Simulation summary

## Sr2Cr2O5 (Pmmm)
PET-OMat-S (machine-learned potential) results
remark: without LO-TO splitting
highest optical phonon frequency at Γ: 725 cm-1